According to r²SCAN, GaRhMnNb (No. 216) has a minimum Mn–Ga interatomic distance of 2.68 Å, a minimum Nb–Mn interatomic distance of 2.68 Å and a minimum Nb–Rh interatomic distance of 2.68 Å.

According to r2SCAN+U+rVV10, MnPuCl5 (C2/c) has a minimum Mn–Cl interatomic distance of 2.37 Å and a minimum Pu–Cl interatomic distance of 2.71 Å.

At the r²SCAN level, CsGa(SeO4)2 (P-3) shows a minimum Se–O interatomic distance of 1.62 Å, a minimum Ga–O interatomic distance of 1.97 Å and a minimum Cs–O interatomic distance of 3.13 Å.

At the r²SCAN level, Pd₂Sc₂Ge (No. 15) shows a minimum Pd–Ge interatomic distance of 2.59 Å and a minimum Sc–Pd interatomic distance of 2.74 Å.

At the r²SCAN level, LaNi2Ga (R-3m) shows a minimum Ni–Ga interatomic distance of 2.44 Å and a minimum La–Ni interatomic distance of 2.83 Å.

At the r²SCAN level, La2Ru4IrB4 (Fmmm) shows a minimum Ru–B interatomic distance of 2.13 Å, a minimum Ir–B interatomic distance of 2.23 Å and a minimum La–Ru interatomic distance of 3.09 Å.

At the r²SCAN level, Pt₆RhFe₂ (No. 12) shows a minimum Fe–Pt interatomic distance of 2.63 Å and a minimum Rh–Pt interatomic distance of 2.75 Å.

At the r2SCAN+U level, V₆Cu₇O₁₉ (No. 2) shows a minimum V–O interatomic distance of 1.66 Å and a minimum Cu–O interatomic distance of 1.99 Å.

According to r2SCAN+U, Mn₂GeO₄ (No. 74) has a minimum Ge–O interatomic distance of 1.76 Å and a minimum Mn–O interatomic distance of 2.13 Å.

According to r2SCAN+rVV10, YSr₂Te₃ (No. 12) has a minimum Y–Te interatomic distance of 3.13 Å and a minimum Sr–Te interatomic distance of 3.23 Å.

At the r2SCAN+rVV10 level, C₁₅H₁₈O₇ (No. 4) shows a minimum H–O interatomic distance of 0.98 Å, a minimum C–H interatomic distance of 1.08 Å, a minimum C–O interatomic distance of 1.21 Å and a NN C–C separation of 1.33 Å.

According to r2SCAN+rVV10, C₄H₈CuN₄O₈ (No. 15) has a minimum O–H interatomic distance of 0.99 Å, a minimum C–H interatomic distance of 1.08 Å, a minimum O–N interatomic distance of 1.23 Å, a minimum C–N interatomic distance of 1.33 Å and a minimum Cu–N interatomic distance of 2.00 Å.

At the r²SCAN level, CuZr₂As₄ (No. 115) shows a minimum Cu–As interatomic distance of 2.39 Å, a NN As–As separation of 2.66 Å and a minimum Zr–As interatomic distance of 2.83 Å.

According to r²SCAN, Nb₁₃AgO₃₃ (No. 5) has a minimum Nb–O interatomic distance of 1.76 Å and a minimum Ag–O interatomic distance of 2.51 Å.

According to r²SCAN, Zn₄Mg₄Ba (No. 137) has a NN Zn–Zn separation of 2.43 Å, a minimum Mg–Zn interatomic distance of 2.74 Å and a minimum Ba–Zn interatomic distance of 3.70 Å.

According to r²SCAN, AgAu6 (P4/mmm) has a NN Au–Au separation of 2.79 Å and a minimum Ag–Au interatomic distance of 2.84 Å.